{"compound": "TaFeNi₂O₆", "space_group": "R3", "method": "OFR2", "net magnetic moment μ [μ_B/atom]": 0.50}
{"compound": "Cr5Ir", "space_group": "P4/mmm", "system": "-3% biaxial strain in the (100) plane, other dimensions held", "method": "DFT (r2SCAN)", "remark": "doubtful", "net magnetic moment μ [μ_B/atom]": 0.48}
{"compound": "BiRuF6", "space_group": "R-3", "method": "DFT-PBEsol", "net magnetic moment μ [μ_B/atom]": 0.12}
{"compound": "GaCo₃", "space_group": "Pm3̄m", "system": "(001) plane strained biaxially by -2%", "method": "DFT (r2SCAN)", "net magnetic moment μ [μ_B/atom]": 1.13}
{"compound": "Ga₃Fe₂", "space_group": "P3̄m1", "method": "DFT (LDA)", "net magnetic moment μ [μ_B/atom]": 0.66}
{"compound": "Co₈Ta", "space_group": "I4/mmm", "system": "FM", "method": "DFT (r2SCAN)", "net magnetic moment μ [μ_B/atom]": 1.29}
{"compound": "MnPdAuFe", "space_group": "I4̄m2", "method": "DFT (r2SCAN)", "net magnetic moment μ [μ_B/atom]": 0.24}
{"compound": "CoNi₇", "space_group": "R3̄m", "system": "fixed Mn₇Co cell", "method": "DFT-PBEsol", "net magnetic moment μ [μ_B/atom]": 0.72}
{"compound": "Gd3NbO7", "space_group": "C2221", "system": "at 15 GPa", "method": "hybrid DFT (HSE06)", "net magnetic moment μ [μ_B/atom]": 1.91}
{"compound": "FePbIn₂Cl₆", "space_group": "R3̄", "system": "ε_[112̄0] = -2.4%, uniaxial", "method": "hybrid DFT (HSE06)", "net magnetic moment μ [μ_B/atom]": 0.40}
{"compound": "CuNi₃Co₄", "space_group": "P2/m", "method": "DFT-PBEsol", "net magnetic moment μ [μ_B/atom]": 1.03}
{"compound": "Ru2FeAl", "space_group": "Fm-3m", "system": "spins tetrahedral", "method": "hybrid DFT (HSE06)", "net magnetic moment μ [μ_B/atom]": 0.00}
{"compound": "RuMg₆S₆O₂", "space_group": "I4/mmm", "method": "TM", "net magnetic moment μ [μ_B/atom]": 0.13}
{"compound": "NiCdRbCsF₆", "space_group": "F4̄3m", "system": "ferromagnetic (111) sheets with alternating magnetization", "method": "HISS", "net magnetic moment μ [μ_B/atom]": 0.00}
{"compound": "LiCrSe2", "space_group": "P-3m1", "method": "r²SCAN0", "net magnetic moment μ [μ_B/atom]": 0.75}
{"compound": "Ga₁₂V", "space_group": "Im3̄", "method": "DFT (r2SCAN)", "net magnetic moment μ [μ_B/atom]": 0.12}
{"compound": "AlZnCo₂Ir₂Ti₂", "space_group": "P4̄m2", "method": "DFT-PBEsol", "net magnetic moment μ [μ_B/atom]": 0.13}
{"compound": "NiCo₂Cu", "space_group": "I4̄m2", "method": "DFT-PBEsol", "net magnetic moment μ [μ_B/atom]": 0.95}
{"compound": "Rh₂CrZr", "space_group": "Pmmm", "method": "DFT-PBEsol", "net magnetic moment μ [μ_B/atom]": 0.00}
{"compound": "RbPrSe2", "space_group": "R-3m", "system": "at 2 GPa", "method": "hybrid DFT (HSE06)", "net magnetic moment μ [μ_B/atom]": 0.50}
{"compound": "Ir₃SmB", "space_group": "Pm3̄m", "system": "(001) plane strained biaxially by -1.5%", "method": "TM", "net magnetic moment μ [μ_B/atom]": 1.00}
{"compound": "GaRhCr₃V₃", "space_group": "R3", "system": "fixed V₃Mo₃RhGa cell", "method": "DFT-PBEsol", "net magnetic moment μ [μ_B/atom]": 0.28}
{"compound": "Ni₂PtFe₂Mn", "space_group": "C2/m", "method": "r²SCAN-L", "net magnetic moment μ [μ_B/atom]": 1.75}
{"compound": "CsMnBr3", "space_group": "Pm-3m", "system": "on the lattice of CsMnCl3", "method": "hybrid DFT (HSE06)", "net magnetic moment μ [μ_B/atom]": 0.00}
{"compound": "NdCuSi", "space_group": "P4/nmm", "method": "BEEF-vdW", "remark": "doubtful: the cell isn't fully relaxed", "net magnetic moment μ [μ_B/atom]": 1.20}
{"compound": "PdIrSrO₆", "space_group": "P312", "method": "vdW-DF-cx", "net magnetic moment μ [μ_B/atom]": 0.27}
{"compound": "LiMnC2O6", "space_group": "R-3", "method": "DFT (r2SCAN)", "net magnetic moment μ [μ_B/atom]": 0.40}
{"compound": "Sn₂Co₃Cr₂", "space_group": "R3m", "method": "DFT-PBEsol", "net magnetic moment μ [μ_B/atom]": 0.72}
{"compound": "Fe₂Sr₃O₄Cl₂", "space_group": "I4/mmm", "method": "SCAN+rVV10", "net magnetic moment μ [μ_B/atom]": 0.69}
{"compound": "D03 trimanganese silicide", "system": "ε_[111] = -1%, uniaxial", "method": "v2-sregTM", "net magnetic moment μ [μ_B/atom]": 0.75}
{"compound": "Sn₃Co₂", "space_group": "P4̄c2", "method": "DFT (LDA)", "remark": "doubtful", "net magnetic moment μ [μ_B/atom]": 0.15}
{"compound": "SmSF", "space_group": "P4/nmm", "system": "external pressure of 16 GPa", "method": "DFT (r2SCAN)", "net magnetic moment μ [μ_B/atom]": 1.67}